| Crystal | Space group | Theory | Remark | Result |
|---|---|---|---|---|
| PbCN2 | Pnma | r²SCAN + spin-orbit coupling | - | undoped electrical conductivity over relaxation time along the a axis at 900 K 0.00024 ×10¹⁸ per Ω m s; ratio of b-axis electrical conductivity to relaxation time at 900 K without doping 0.00011 ×10¹⁸ per Ω m s; intrinsic σ/τ along c at 900 K 0.00012 ×10¹⁸ per Ω m s |
| WMo2Se4S2 | P3m1 | r²SCAN + spin-orbit coupling | The undoped crystal's own electrons and holes change the coefficient by 10 μV/K or more up to 10¹⁹ per cm³ at 900 K, and the second set's often at heavier doping and lower temperature too. Those values hang on the gap, and on giving electrons and holes the same relaxation time. r2SCAN usually makes a gap too narrow. HSE06 gives these bands a gap of 1.13 eV | intrinsic σ/τ along c at 600 K 0.00030 ×10¹⁸ per Ω m s; intrinsic σ/τ along c at 900 K 0.0066 ×10¹⁸ per Ω m s |
| mercury gallium selenide HgGa2Se2 | R-3m | r²SCAN + spin-orbit coupling | - | 600 K conductivity-to-relaxation-time ratio (undoped) 1e-05 ×10¹⁸ per Ω m s |
| Ti-Co-Bi compound TiCoBi | F-43m | HSE06 + spin-orbit coupling | - | 600 K conductivity-to-relaxation-time ratio (undoped) 0.00031 ×10¹⁸ per Ω m s; 900 K conductivity-to-relaxation-time ratio (undoped) 0.020 ×10¹⁸ per Ω m s |
| γ-In2Se3 | - | r²SCAN + spin-orbit coupling | - | intrinsic σ/τ along c at 900 K 0.00063 ×10¹⁸ per Ω m s |
| C8H7CuO2S | Pc | r²SCAN + spin-orbit coupling | - | undoped electrical conductivity over relaxation time along the best-conducting direction at 600 K 3e-05 ×10¹⁸ per Ω m s; undoped electrical conductivity over relaxation time along the best-conducting direction at 900 K 0.0036 ×10¹⁸ per Ω m s; undoped σ/τ along the second-best conducting axis at 600 K 1.8e-05 ×10¹⁸ per Ω m s; undoped σ/τ along the second-best conducting axis at 900 K 0.0017 ×10¹⁸ per Ω m s |
| Y3CuGeS7 | P63 | r²SCAN + spin-orbit coupling | - | 900 K conductivity-to-relaxation-time ratio (undoped) 1.6e-05 ×10¹⁸ per Ω m s |
| barium phosphide Ba3P14 | P21/c | r²SCAN + spin-orbit coupling | - | undoped electrical conductivity over relaxation time along the best-conducting direction at 900 K 5.9e-05 ×10¹⁸ per Ω m s; undoped σ/τ along the second-best conducting axis at 900 K 3.5e-05 ×10¹⁸ per Ω m s |
| La2AlN3 | C2/c | r²SCAN + spin-orbit coupling | - | undoped electrical conductivity over relaxation time along the best-conducting direction at 900 K 4.8e-05 ×10¹⁸ per Ω m s; undoped σ/τ along the second-best conducting axis at 900 K 4.5e-05 ×10¹⁸ per Ω m s; undoped σ/τ along the least conducting axis at 900 K 2.8e-05 ×10¹⁸ per Ω m s |
| AlSiP | R3m | r²SCAN + spin-orbit coupling | - | 600 K conductivity-to-relaxation-time ratio (undoped) 2.3e-05 ×10¹⁸ per Ω m s |
| low-temperature monoclinic BaBiO3 | P21/c | HSE06 + spin-orbit coupling | - | 300 K conductivity-to-relaxation-time ratio (undoped) 4e-05 ×10¹⁸ per Ω m s |
| Zr3AlC2 MAX phase | - | r²SCAN + spin-orbit coupling | The undoped crystal's own electrons and holes change the coefficient by 10 μV/K or more up to 10²¹ per cm³ at 300 K, up to 10²¹ at 600 K and up to 10²¹ at 900 K, and the second set's often at heavier doping and lower temperature too. Those values hang on the overlap, and on giving electrons and holes the same relaxation time. r2SCAN can close a real gap. HSE06 gives these bands no gap | intrinsic σ/τ along c at 300 K 55 ×10¹⁸ per Ω m s; intrinsic σ/τ along c at 600 K 61 ×10¹⁸ per Ω m s; intrinsic σ/τ along c at 900 K 67 ×10¹⁸ per Ω m s |
| In4Sb2S9 | P-3c1 | r²SCAN + spin-orbit coupling | The undoped crystal's own electrons and holes change the coefficient by 10 μV/K or more up to 10¹⁸ per cm³ at 900 K, and the second set's often at heavier doping and lower temperature too. Those values hang on the gap, and on giving electrons and holes the same relaxation time. r2SCAN usually makes a gap too narrow. HSE06 gives these bands a gap of 1.43 eV | 600 K conductivity-to-relaxation-time ratio (undoped) 0.00041 ×10¹⁸ per Ω m s; 900 K conductivity-to-relaxation-time ratio (undoped) 0.023 ×10¹⁸ per Ω m s |
| SrB2C2 | I4/mcm | HSE06 + spin-orbit coupling | - | 600 K conductivity-to-relaxation-time ratio (undoped) 0.0027 ×10¹⁸ per Ω m s; 900 K conductivity-to-relaxation-time ratio (undoped) 0.078 ×10¹⁸ per Ω m s |
| GeNb2O6 | C2/c | r²SCAN + spin-orbit coupling | - | 900 K conductivity-to-relaxation-time ratio (undoped) 2.6e-05 ×10¹⁸ per Ω m s |
| Bi6GeSe10 | R-3m | r²SCAN + spin-orbit coupling | The undoped crystal's own electrons and holes change the coefficient by 10 μV/K or more up to 10¹⁸ per cm³ at 300 K, up to 10¹⁹ at 600 K and up to 10²⁰ at 900 K, and the second set's often at heavier doping and lower temperature too. Those values, of which some even have their sign reversed, hang on the gap, and on giving electrons and holes the same relaxation time. r2SCAN usually makes a gap too narrow. HSE06 gives these bands a gap of 0.18 eV | intrinsic σ/τ along c at 300 K 0.021 ×10¹⁸ per Ω m s |
| Hg5Te4Se | R3m | r²SCAN + spin-orbit coupling | The undoped crystal's own electrons and holes change the coefficient by 10 μV/K or more up to 10¹⁹ per cm³ at 300 K, up to 10²⁰ at 600 K and up to 10²⁰ at 900 K, and the second set's often at heavier doping and lower temperature too. Those values, of which some even have their sign reversed, hang on the overlap, and on giving electrons and holes the same relaxation time. r2SCAN can close a real gap. HSE06 gives these bands no gap | intrinsic σ/τ along c at 300 K 0.36 ×10¹⁸ per Ω m s; intrinsic σ/τ along c at 600 K 1.1 ×10¹⁸ per Ω m s; intrinsic σ/τ along c at 900 K 1.9 ×10¹⁸ per Ω m s |
| barium copper scandium selenide BaCuScSe3 | Cmcm | HSE06 + spin-orbit coupling | - | 600 K conductivity-to-relaxation-time ratio (undoped) 5.6e-06 ×10¹⁸ per Ω m s |
| GeAs4Se7 | P-3m1 | HSE06 + spin-orbit coupling | - | intrinsic σ/τ along c at 600 K 0.0032 ×10¹⁸ per Ω m s; intrinsic σ/τ along c at 900 K 0.047 ×10¹⁸ per Ω m s |
| Bi4GeTe7 | P-3m1 | HSE06 + spin-orbit coupling | - | intrinsic σ/τ along c at 300 K 0.033 ×10¹⁸ per Ω m s; intrinsic σ/τ along c at 600 K 0.31 ×10¹⁸ per Ω m s; intrinsic σ/τ along c at 900 K 0.91 ×10¹⁸ per Ω m s |
| Fe-Al compound FeAl3 | P42/mnm | HSE06 + spin-orbit coupling | - | undoped electrical conductivity over relaxation time along the a axis at 300 K 6.6e-06 ×10¹⁸ per Ω m s; undoped electrical conductivity over relaxation time along the a axis at 600 K 0.011 ×10¹⁸ per Ω m s; undoped electrical conductivity over relaxation time along the a axis at 900 K 0.17 ×10¹⁸ per Ω m s; intrinsic σ/τ along c at 300 K 1.4e-05 ×10¹⁸ per Ω m s; intrinsic σ/τ along c at 600 K 0.019 ×10¹⁸ per Ω m s; intrinsic σ/τ along c at 900 K 0.27 ×10¹⁸ per Ω m s |
| barium strontium magnesium phosphide BaSrMgP2 | Cmc21 | r²SCAN + spin-orbit coupling | - | 600 K conductivity-to-relaxation-time ratio (undoped) 1.3e-05 ×10¹⁸ per Ω m s |
| BaYAgSe2S | Cmcm | HSE06 + spin-orbit coupling | - | 900 K conductivity-to-relaxation-time ratio (undoped) 9.6e-06 ×10¹⁸ per Ω m s |
| Sr3Ag2Sc2O5S2 | I4/mmm | r²SCAN + spin-orbit coupling | - | undoped electrical conductivity over relaxation time along the a axis at 900 K 7.9e-05 ×10¹⁸ per Ω m s; intrinsic σ/τ along c at 900 K 1.4e-05 ×10¹⁸ per Ω m s |